reaction Rh(CH2CHCH2)3* + O* → Rh(CH2CHCH2)2* + CH2CHCH2O* on Rh(111) precovered with 5.7 CO per nm², 1.57 nm² of surface per periodic cell by harmonic transition-state theory on rev-vdW-DF2 (remark: this method missed its lab check on clean surfaces' barriers; an adsorbed state may be short-lived; the barrier may be too low, as DFT didn't follow the whole path; DFT didn't follow the whole path) => log10 of the forward rate constant in s⁻¹ (200 °C, per site at unit coverages) -2.9, log10 of the forward rate constant in s⁻¹ (300 °C, per site at unit coverages) -0.1, log10 of the forward rate constant in s⁻¹ (400 °C, per site at unit coverages) 1.9
reaction Ir(EtCp)(chd)* → Ir(chd)* + (EtCp)* on Ir(211) precovered with 5.5 H per nm², 1.82 nm² cell, chd: 1,3-cyclohexadiene by harmonic transition-state theory on r2SCAN+rVV10//rev-vdW-DF2 (remark: the same calculation in rev-vdW-DF2 missed its lab check on clean surfaces' barriers; an adsorbate's ring lies on the surface, and has nearly left its metal; may be too fast, as any rise to the separated fragments isn't counted) => log10 of the forward rate constant in s⁻¹ (200 °C) 11.4, log10 of the forward rate constant in s⁻¹ (300 °C) 11.7, log10 of the forward rate constant in s⁻¹ (400 °C) 11.9